am-InGaZnO4, Zn atom (bonded to 5 O; 3.62 Å from the defect) at an O vacancy (charge +2; the missing O was bonded to 3 In and 1 Ga; nearest metals In at 2.2 Å, Ga at 2.4 Å, In at 2.4 Å, In at 2.6 Å and Ga at 3.4 Å)
functional: HSE06 on r²SCAN geometries
remark: such values missed their lab check; a learned potential made the glass
quadrupole coupling C_Q of ⁶⁷Zn: 38.0 MHz

amorphous multicomponent oxide with In, Ga and Zn cations in a mole ratio of 2:1:1, Zn atom (bonded to 4 O; to 5 O without the defect; 2.10 Å from the defect) at an O vacancy (charge +2; the missing O was bonded to 1 In, 1 Ga and 1 Zn; nearest metals Ga at 2.1 Å, Zn at 2.1 Å, In at 2.3 Å, In at 3.7 Å and In at 3.8 Å)
functional: r2SCAN meta-GGA
remark: such values missed their lab check; a learned potential made the glass; the sign means little, as η is near 1
quadrupole coupling C_Q of ⁶⁷Zn: -17.2 MHz
field-gradient asymmetry η: 0.92

amorphous multicomponent oxide with In, Ga and Zn cations in a mole ratio of 1:1:4, Zn atom (bonded to 4 O; 3.16 Å from the defect) at interstitial H (charge +1; as a hydroxyl; nearest metals Zn at 2.3 Å, Ga at 2.4 Å, Ga at 2.7 Å, Zn at 2.8 Å and Zn at 3.2 Å)
functional: r2SCAN meta-GGA
remark: such values missed their lab check; a learned potential made the glass; includes a lasting rearrangement of the glass
quadrupole coupling C_Q of ⁶⁷Zn: 22.5 MHz
field-gradient asymmetry η: 0.89

amorphous multicomponent oxide with In, Ga and Zn cations in a mole ratio of 1:3:6, Zn atom (bonded to 4 O; 3.37 Å from the defect) at an O vacancy (charge +2; the missing O was bonded to 1 In and 3 Zn; nearest metals Zn at 2.2 Å, In at 2.4 Å, Zn at 2.8 Å, Ga at 3.0 Å and Zn at 3.0 Å)
functional: r2SCAN meta-GGA
remark: such values missed their lab check; a learned potential made the glass
quadrupole coupling C_Q of ⁶⁷Zn: -14.9 MHz
field-gradient asymmetry η: 0.59

amorphous multicomponent oxide with In, Ga and Zn cations in a mole ratio of 5:1:3, Zn atom (bonded to 4 O at 1.93 to 2.06 Å), sample 3, generated by quenching, no defect introduced
functional: HSE06 on r²SCAN geometries
remark: such values missed their lab check; a learned potential made the glass
quadrupole coupling C_Q of ⁶⁷Zn: 10.5 MHz

amorphous multicomponent oxide with In, Ga and Zn cations in a mole ratio of 1:1:2, Zn atom (bonded to 4 O; 3.92 Å from the defect) at an O vacancy (charge +2; the missing O was bonded to 2 In and 2 Zn; nearest metals In at 2.0 Å, Zn at 2.4 Å, In at 2.5 Å, Zn at 3.2 Å and Zn at 3.3 Å)
functional: HSE06 on r²SCAN geometries
remark: such values missed their lab check; a learned potential made the glass; includes a lasting rearrangement of the glass
quadrupole coupling C_Q of ⁶⁷Zn: -33.9 MHz

amorphous In-Ga-Zn oxide (In:Ga:Zn = 4:2:3), Zn atom (bonded to 4 O; to 5 O without the defect; 2.93 Å from the defect) at an O vacancy holding one H (charge -1; as H on metal; the missing O was bonded to 1 In, 1 Ga and 2 Zn; nearest metals Ga at 1.7 Å, Zn at 2.1 Å, In at 2.5 Å, Zn at 2.9 Å and Zn at 3.5 Å)
functional: LAK on r²SCAN geometries
remark: such values missed their lab check; a learned potential made the glass; it may ionize in a larger cell; metals trap two of the electrons, and in HSE06 such forms are almost never as stable as charge +1; the sign means little, as η is near 1
quadrupole coupling C_Q of ⁶⁷Zn: 20.4 MHz

amorphous oxide of In and Zn in the atomic ratio 1:2, Zn atom (bonded to 4 O; 2.52 Å from the defect) at interstitial H (charge -1; as a hydroxyl; nearest metals Zn at 2.4 Å, Zn at 2.5 Å, In at 2.6 Å, In at 2.6 Å and In at 2.8 Å)
functional: LAK on r²SCAN geometries
remark: such values missed their lab check; a learned potential made the glass; it may ionize in a larger cell; metals trap two of the electrons, and in HSE06 such forms are almost never as stable as charge +1; includes a lasting rearrangement of the glass; the sign means little, as η is near 1
quadrupole coupling C_Q of ⁶⁷Zn: 13.3 MHz

amorphous multicomponent oxide with In, Ga and Zn cations in a mole ratio of 5:1:6, Zn atom (bonded to 4 O; 3.81 Å from the defect) at an O vacancy holding one H (charge -1; as H on metal; the missing O was bonded to 2 In and 2 Zn; nearest metals Zn at 1.9 Å, In at 2.1 Å, In at 2.1 Å, Zn at 2.5 Å and In at 3.2 Å)
functional: HSE06 on r²SCAN geometries
remark: such values missed their lab check; a learned potential made the glass; it may ionize in a larger cell; metals trap two of the electrons, and in HSE06 such forms are almost never as stable as charge +1; the sign means little, as η is near 1
quadrupole coupling C_Q of ⁶⁷Zn: -23.2 MHz

amorphous multicomponent oxide with In, Ga and Zn cations in a mole ratio of 2:1:2, Zn atom (neighbours O at 1.92, 1.94, 1.99 and 2.10 Å; nearest metal In at 3.04 Å; 2.48 Å from the defect) at interstitial H (charge +1; as a hydroxyl; nearest metals Zn at 2.5 Å, Zn at 2.6 Å, In at 2.8 Å, Zn at 2.9 Å and Zn at 3.0 Å)
functional: HSE06 on r²SCAN geometries
remark: such values missed their lab check; a learned potential made the glass
quadrupole coupling C_Q of ⁶⁷Zn: 24.2 MHz
field-gradient asymmetry η: 0.45

amorphous oxide of In and Zn in the atomic ratio 2:1, Zn atom (bonded to 4 O; to 5 O without the defect; 3.89 Å from the defect) at an O vacancy holding one H (charge +1; as H on metal; the missing O was bonded to 3 In; nearest metals In at 1.8 Å, In at 2.1 Å, In at 3.5 Å, In at 3.6 Å and In at 3.6 Å)
functional: HSE06 on r²SCAN geometries
remark: such values missed their lab check; a learned potential made the glass; includes a lasting rearrangement of the glass
quadrupole coupling C_Q of ⁶⁷Zn: 13.3 MHz

amorphous oxide of In and Zn in the atomic ratio 1:5, Zn atom (bonded to 4 O; 2.39 Å from the defect) at interstitial H (charge -1; as a hydroxyl; nearest metals Zn at 2.3 Å, Zn at 2.4 Å, Zn at 2.4 Å, Zn at 2.5 Å and In at 2.8 Å)
functional: HSE06 on r²SCAN geometries
remark: such values missed their lab check; a learned potential made the glass; it may ionize in a larger cell; metals trap two of the electrons, and in HSE06 such forms are almost never as stable as charge +1
quadrupole coupling C_Q of ⁶⁷Zn: 22.6 MHz

amorphous oxide of Ga and Zn in the atomic ratio 1:2, Zn atom (bonded to 4 O; 2.83 Å from the defect) at interstitial H (charge +1; as a hydroxyl; nearest metals Ga at 2.4 Å, Zn at 2.5 Å, Zn at 2.5 Å, Zn at 2.6 Å and Zn at 2.8 Å)
functional: LAK on r²SCAN geometries
remark: such values missed their lab check; a learned potential made the glass; includes a lasting rearrangement of the glass
quadrupole coupling C_Q of ⁶⁷Zn: 18.0 MHz

amorphous multicomponent oxide with In, Ga and Zn cations in a mole ratio of 2:1:3, Zn atom (bonded to 4 O at 1.94 to 2.04 Å), sample 1, generated by quenching, no defect introduced
functional: r²SCAN with semicore states
remark: such values missed their lab check; a learned potential made the glass
quadrupole coupling C_Q of ⁶⁷Zn: -22.5 MHz

amorphous multicomponent oxide with In, Ga and Zn cations in a mole ratio of 3:1:2, Zn atom (neighbours O at 1.92, 1.98, 2.01 and 2.03 Å; nearest metal Ga at 3.00 Å; 2.03 Å from the defect) at an O vacancy (charge +2; the missing O was bonded to 2 In and 1 Zn; nearest metals Zn at 2.0 Å, In at 2.3 Å, In at 2.6 Å, Ga at 3.2 Å and Zn at 3.3 Å)
functional: LAK on r²SCAN geometries
remark: such values missed their lab check; a learned potential made the glass; the sign means little, as η is near 1
quadrupole coupling C_Q of ⁶⁷Zn: -19.1 MHz
field-gradient asymmetry η: 0.97

amorphous multicomponent oxide with In, Ga and Zn cations in a mole ratio of 3:1:1, Zn atom (bonded to 4 O; 3.64 Å from the defect) at an O vacancy holding one H (charge +1; as H on metal; the missing O was bonded to 2 In and 1 Zn; nearest metals In at 1.9 Å, In at 2.2 Å, Zn at 3.0 Å, Ga at 3.2 Å and In at 3.7 Å)
functional: HSE06 on r²SCAN geometries
remark: such values missed their lab check; a learned potential made the glass; includes a lasting rearrangement of the glass; the sign means little, as η is near 1
quadrupole coupling C_Q of ⁶⁷Zn: -21.5 MHz

amorphous oxide of In and Zn in the atomic ratio 1:1, Zn atom (bonded to 4 O; 2.24 Å from the defect) at interstitial H (charge +1; as a hydroxyl; nearest metals Zn at 2.2 Å, Zn at 2.4 Å, Zn at 2.5 Å, In at 2.6 Å and In at 2.7 Å)
functional: r2SCAN meta-GGA
remark: such values missed their lab check; a learned potential made the glass; includes a lasting rearrangement of the glass
quadrupole coupling C_Q of ⁶⁷Zn: 18.2 MHz
field-gradient asymmetry η: 0.65

amorphous Ga-Zn oxide (Ga:Zn = 1:1), Zn atom (bonded to 4 O and 1 H; to 4 O without the defect; 1.91 Å from the defect) at an O vacancy holding one H (charge -1; as H on metal; the missing O was bonded to 2 Ga and 1 Zn; nearest metals Ga at 1.9 Å, Zn at 1.9 Å, Ga at 2.4 Å, Zn at 3.2 Å and Ga at 3.3 Å)
functional: HSE06 on r²SCAN geometries
remark: such values missed their lab check; a learned potential made the glass; metals trap two of the electrons, and in HSE06 such forms are almost never as stable as charge +1
quadrupole coupling C_Q of ⁶⁷Zn: -24.1 MHz

amorphous oxide of In and Zn in the atomic ratio 1:3, Zn atom (bonded to 4 O at 1.94 to 2.03 Å) (the lower in coupling of 2 such), sample 1, generated by quenching, no defect introduced
functional: r2SCAN meta-GGA
remark: such values missed their lab check; a learned potential made the glass
quadrupole coupling C_Q of ⁶⁷Zn: -15.4 MHz
field-gradient asymmetry η: 0.50

amorphous multicomponent oxide with In, Ga and Zn cations in a mole ratio of 1:2:1, Zn atom (bonded to 4 O; 3.49 Å from the defect) at interstitial H (charge +1; as a hydroxyl; nearest metals Ga at 2.4 Å, Ga at 2.4 Å, Ga at 2.7 Å, Ga at 2.8 Å and Ga at 3.2 Å)
functional: LAK on r²SCAN geometries
remark: such values missed their lab check; a learned potential made the glass; includes a lasting rearrangement of the glass
quadrupole coupling C_Q of ⁶⁷Zn: 27.9 MHz

amorphous multicomponent oxide with In, Ga and Zn cations in a mole ratio of 1:3:2, Zn atom (bonded to 4 O at 1.89 to 2.07 Å), sample 7, generated by quenching, no defect introduced
functional: r2SCAN meta-GGA
remark: such values missed their lab check; a learned potential made the glass
quadrupole coupling C_Q of ⁶⁷Zn: -18.3 MHz
field-gradient asymmetry η: 0.54